Calculated properties

[rev-vdW-DF2] a bilayer of α-In2Se3-type Ga2Te3 (fourfold side down) on α-In2Se3-type Ga2Te3 (fourfold side up) in AcBbA AcCbA stacking, sites lettered from the bottom, anions in capitals (remark: not checked against measurements; rough, as the gap is nearly or fully closed; a layer's own planes slip at some shifts, so it may keep its form only by symmetry; sensitive to the choice of valence shells): energy relative to AcBbA BaAcB stacking = 89.77 meV per unit cell, vertical separation between the closest atomic planes of neighboring layers = 4.218 Å